Calculated properties

r2SCAN+rVV10 predicts that RuI3 (C2/m) has a bulk modulus of 17 GPa.
PET-OMat-S (machine-learned potential) gives Bi₂SbSe₄ (Imma, orthorhombic) a bulk modulus of 41 GPa.
r2SCAN predicts that TiV₂Mo (Immm, orthorhombic) (using the TiV₂Cr cell parameters) has a bulk modulus of 237 GPa.
PBEsol gives Cs₆H₂ClF₃ (Cm, monoclinic) a bulk modulus of 16 GPa.
PET-OMat-S+D3(BJ) (machine-learned potential) predicts that TlGa₃Al₃Sb₇ (R3m, rhombohedral) has a bulk modulus of 49 GPa.
Stillinger-Weber (force field) gives Cd₄HgTe₂Se₃ (Cm, monoclinic) a bulk modulus of 48 GPa.
r2SCAN gives MnIrZn₄ (C2/m, monoclinic) a bulk modulus of 146 GPa.
SevenNet-0 (machine-learned potential) predicts that Pd₂SSe (P4̄m2, tetragonal) has a bulk modulus of 85 GPa.